DFT results

r²SCAN run on Sr7HgTa32O88 [C2] finished: magnetic moment per atom = 0.00 μ_B/atom
r²SCAN run on Mg2Hg2OF6 [Fd-3m] finished: magnetic moment per atom = 0.00 μ_B/atom
r²SCAN run on NiIrSi4 [Aea2, no. 41] finished: magnetic moment per atom = 0.00 μ_B/atom
r²SCAN run on Zn4P6ON12 [I-43m, no. 217] finished: magnetic moment per atom = 0.00 μ_B/atom
r²SCAN run on Nd5Pt3 [P63/mcm] (remark: 4f moments left out) finished: magnetic moment per atom = 0.00 μ_B/atom
r²SCAN run on YPd [Cmcm, no. 63] finished: magnetic moment per atom = 0.00 μ_B/atom
r²SCAN run on Ag7Ga8RuTe4S12 [P1] finished: magnetic moment per atom = 0.00 μ_B/atom
r2SCAN+rVV10 run on CuAl3PN5 [I-42m, no. 121] finished: magnetic moment per atom = 0.00 μ_B/atom
r²SCAN run on RbLa2InO5 [Pnma, no. 62] finished: magnetic moment per atom = 0.00 μ_B/atom
r2SCAN+rVV10 run on YAl3N4 [Cm, no. 8] finished: magnetic moment per atom = 0.00 μ_B/atom
r2SCAN+rVV10 run on yellow-phase RbSnI3 [Pnma] finished: magnetic moment per atom = 0.00 μ_B/atom
r²SCAN run on Sc9Ge11 [Pmmn] finished: magnetic moment per atom = 0.00 μ_B/atom
r2SCAN+rVV10 run on ReHg7P16 [Amm2, no. 38] (remark: the magnetic order is undecided) finished: magnetic moment per atom = 0.00 μ_B/atom
vdW-DF-cx run on Rb3RhIrI9 [P-6m2, no. 187] finished: magnetic moment per atom = 0.00 μ_B/atom
r2SCAN+rVV10 run on TeO3 [P2_1/m, no. 11] finished: magnetic moment per atom = 0.00 μ_B/atom
r2SCAN+rVV10 run on MoRe16OsAs42 [Cm, no. 8] finished: magnetic moment per atom = 0.00 μ_B/atom
r2SCAN+rVV10 run on GeNb2Se4 [P2_1/c, no. 14] finished: magnetic moment per atom = 0.00 μ_B/atom
r²SCAN run on KSbF6 [Ia-3] finished: magnetic moment per atom = 0.00 μ_B/atom
HSEsol run on Mg8Cd7PbSn16P32 [P-4] finished: magnetic moment per atom = 0.00 μ_B/atom
r²SCAN run on Hf3Sn7O20 [P2/m, no. 10] finished: magnetic moment per atom = 0.00 μ_B/atom
r²SCAN run on Cu4TiTe4 [P-43m, no. 215] finished: magnetic moment per atom = 0.00 μ_B/atom
r2SCAN+U run on NiSbF5 [C2/c] finished: magnetic moment per atom = 0.00 μ_B/atom
HSE06 run on BeSi4O9 [P-1] finished: magnetic moment per atom = 0.00 μ_B/atom
r2SCAN+rVV10 run on In3Te2Se2 [C2/m, no. 12] finished: magnetic moment per atom = 0.00 μ_B/atom
r²SCAN run on CsBeSiH5 [P2_1/c, no. 14] finished: magnetic moment per atom = 0.00 μ_B/atom
r2SCAN+rVV10 run on Li3Al5Te8 [P1] finished: magnetic moment per atom = 0.00 μ_B/atom
r²SCAN run on CuAu [Cmmm, no. 65] finished: magnetic moment per atom = 0.00 μ_B/atom
r²SCAN run on Ta2FeOsAl2 [Cmcm, no. 63] finished: magnetic moment per atom = 0.38 μ_B/atom
optB86b-vdW run on GeSb4Se7 [P-3m1, no. 164] finished: magnetic moment per atom = 0.00 μ_B/atom
r²SCAN run on Ba2SrCa2Si2N6 [C2/c, no. 15] finished: magnetic moment per atom = 0.00 μ_B/atom
r²SCAN run on SiN [P63/mmc] finished: magnetic moment per atom = 0.00 μ_B/atom
r²SCAN run on Li3AgZn2Ge2O8 [P222, no. 16] finished: magnetic moment per atom = 0.00 μ_B/atom